[r2SCAN+rVV10//rev-vdW-DF2] reaction AlH3(N(CH3)3)* → AlH3* + N(CH3)3* on Ru(0001) precovered with 13.8 Al per nm², 1.02 nm² cell (remark: the same calculation in rev-vdW-DF2 missed its lab check on clean surfaces' barriers; the surface itself rearranges; no saddle, as the path falls straight to the products; the top lies below the separated reactants or products): apparent barrier along the proposed path, referenced to the gas-phase reactant = -1.63 eV
[DFT-r2SCAN] amorphous In-Ga-Zn oxide (In:Ga:Zn = 1:4:1), O atom (bonded to 1 In and 2 Ga; 3.92 Å from the defect) at an O vacancy (charge +2; the missing O was bonded to 3 Ga; nearest metals Ga at 2.0 Å, Ga at 2.1 Å, Ga at 2.2 Å, Ga at 2.9 Å and Ga at 3.5 Å) (remark: not checked against measurements; a learned potential made the glass; includes a lasting rearrangement of the glass; without the cell's charged background, about 0.2 eV higher per unit of positive charge; with the core hole its sign may differ): initial-state O 1s core-level binding energy shift relative to the O average in the defect-free film = 0.66 eV, initial-state O 1s core-level binding energy shift relative to the same atom in the defect-free structure = 0.82 eV
[TASK on r2SCAN geometries] W-doped β-Ga2O3 (C2/m, 1.67% of Ga sites substituted, 6.3×10²⁰ cm⁻³), periodic array of neutral dopants, site beside 6 O, at the undoped r2SCAN lattice, site symmetry m, no spin-orbit coupling (remark: the same calculation in HSE06 missed its lab check; other states lie between the host-like edges): calculated ΔEg on doping (host-like band edges) = 0.061 eV
[optB88-vdW//rev-vdW-DF2] reaction SiH3OH* → SiH3* + OH* on Ru/Si-terminated CsCl-type RuSi(110) (remark: the same calculation in rev-vdW-DF2 missed its lab check; it probably has a faster way to split): ETS − EIS, with the adsorbed reactant as initial state = 0.84 eV, energy of the activated complex relative to the reactant in the gas phase = -0.72 eV